Computed values

compound	case	method	remark	result
clean AlN(10-10)	C atom (bonded to 3 H and C; 2.5 Å above the adsorbate-free surface's top heavy atom) of intact adsorbed AlEt3, surface coverage 1.08 nm⁻²	r²SCAN ΔSCF on r²SCAN+rVV10 geometries	its lab check passed, but had no case like this; partly dissociated, with a bond stretched by over 18%; at best metastable, as a reacted form is lower	C 1s binding energy (referenced to the vacuum level of the adsorbate-free surface, calibrated to one measured line) 289.79 eV
hydroxylated anatase TiO2(001), with 4.7 terminal OH per nm²	O atom (in C6H15O3Ti; bonded to C and Ti, and to Ti of the surface) of the adsorbed product of the step O-H* + Ti(OEt)4 → O-Ti(OEt)3* + EtOH, coverage 0.78 per nm²	HSE06 ΔSCF on r²SCAN+rVV10 geometries	not checked against measurements; the real surface's full reconstruction is left out; the product may have lower forms	core-level O 1s binding-energy shift (relative to O bonded to C and Ti in gaseous Ti(OEt)4) 0.51 eV